Relaxed structures from a DFT study of a free-standing (101) film of 8 cation layers cut from polar orthorhombic (Pca21) HfO2; polar axis c, with 1 HF taken up on each face per 36 Å² cell

They can include metastable forms, forms that only their symmetry keeps from distorting, and reference structures, such as a clean host or a free molecule. Many lattices were held, and may come from another functional. Learned potentials proposed many of the starting structures, and made any amorphous part.

A film (2 F, 2 H, 16 Hf and 32 O atoms), relaxed in r2SCAN+rVV10:
52
Lattice="5.0147 0 0 0 7.2581 0 0 0 30.1" pbc="T T F"
F 0.782 0.793 6.979
H 4.543 2.336 7.709
O 4.555 2.993 8.419
O 2.496 5.684 8.5
Hf 1.261 0.092 8.734
O 0.075 5.65 8.746
Hf 1.303 4.045 8.992
O 2.07 2.064 9.137
O 4.527 0.56 9.75
Hf 3.768 5.844 10.247
Hf 3.747 2.289 10.382
O 2.54 4.161 10.649
O 0.034 3.951 10.655
O 2.066 7.016 10.667
O 2.525 2.003 12.077
O 4.513 6.359 12.102
O 0.014 1.851 12.21
Hf 1.268 3.693 12.383
Hf 1.274 0.188 12.477
O 1.966 5.503 12.99
O 4.463 3.997 13.413
Hf 3.783 2.044 13.904
Hf 3.791 5.807 14.042
O 2.531 0.375 14.187
O 0.018 0.255 14.31
O 1.961 3.105 14.274
O 4.478 2.611 15.73
O 2.542 5.462 15.719
O 0.024 5.343 15.828
Hf 1.282 7.161 15.971
Hf 1.284 3.689 16.101
O 1.947 1.723 16.587
O 4.458 0.198 17.029
Hf 3.78 2.031 17.597
Hf 3.791 5.55 17.588
O 2.546 3.848 17.799
O 0.018 3.75 17.928
O 1.963 6.609 17.892
O 4.994 1.547 19.314
O 2.495 1.657 19.307
O 4.448 5.999 19.499
Hf 1.263 3.332 19.587
Hf 1.27 7.115 19.758
O 1.842 5.195 20.077
O 4.806 3.577 20.925
Hf 3.728 1.71 20.98
Hf 3.488 5.119 21.239
O 2.726 7.206 21.241
O 2.443 3.191 21.399
O 0.268 0.498 21.669
H 0.884 0.453 22.404
F 3.75 5.361 23.121
